Calculated properties

C5H6N6 (P2/c) / r2SCAN+rVV10 / electron mass (along b) 4.1 m_e / electron mass (at 15° from a) 7.2 m_e / electron mass (at 15° from the normal to the ab plane) 22 m_e